Simulation summary

GGA-PBEsol run on ordered AlP0.6As0.4 [Cm], neutral vacant Al site (site 2 of 5), 30-atom supercell finished: theoretical widest gap in the density of states around E_F = 0.594 eV, theoretical HOMO-LUMO energy gap ΔE_HL = 0.000 eV